Calculated properties

formula  symmetry  system  method  result
Ca2Au2AsSb  P3m1, No. 156  -  HSE06 hybrid DFT  density of states within about 0.2 eV of the Fermi energy 0.040 states/eV per atom; VRH shear modulus G 29.87 GPa; Hill-averaged Young's modulus 75.90 GPa; elastic constant C11 143.7 GPa; elastic constant C12 75.52 GPa; elastic constant C13 20.59 GPa
Cu3Ni  Pmm2  -  HSEsol  density of states within about 0.2 eV of the Fermi energy 0.331 states/eV per atom; mean magnitude of the group velocity on the Fermi surface 6.861 10⁵ m/s
intermetallic TiNb2Ga  P42/mmc, No. 131  on the lattice of TiNb2Sn  HSE06 hybrid DFT  density of states within about 0.2 eV of the Fermi energy 0.995 states/eV per atom
RhCoP  P4/nmm  -  DFT-LDA  density of states within about 0.2 eV of the Fermi energy 0.766 states/eV per atom